First-principles data

Calculations on Nb2In7C (R-3m) with r2SCAN yield a crystal density of 7.46 g/cm^3, an energy of cohesion of 3.92 eV/atom and an electronic DOS g(EF) of 0.47 per eV per atom.

Calculations on Sr3(SeO3)2Cl2 (C2) with r2SCAN yield a crystal density of 4.00 g/cm^3, a signed distance to the hull of all other phases (positive above) of -27 meV/atom and an energy of cohesion of 4.58 eV/atom.

Calculations on W3Se4S2 (P-6m2) with r2SCAN yield an electron DOS mass of 0.94 m_0, a lightest principal electron mass of 0.30 m_0, a splitting between the lowest and next conduction bands at the conduction band minimum of 1.04 eV, a valence-band DOS effective mass of 1.34 m_0, an effective hole mass mh* along the direction of smallest mass of 0.64 m_0 and a splitting between the top two valence bands at the VBM of 0.34 eV.

With BEEF-vdW, we obtain for CsLi3Bi2 (P63/mmc) a net spin moment of 0.00 μB per atom.

Calculations on BiF3 (P63/mmc) with r²SCAN+rVV10 yield a net spin moment of 0.00 μB per atom.

Calculations on TaO2(ClO2) (P21) with r²SCAN+rVV10 (remark: without LO-TO splitting) yield a highest optical phonon frequency at Γ of 826 1/cm.

With r2SCAN, we obtain for Lu2InGa3O9 (P63cm) an electron effective mass of 0.32 m_0.

Calculations on LaPdSi2P (I4mm) with r2SCAN yield a cell volume per atom of 18.2 Å³/atom.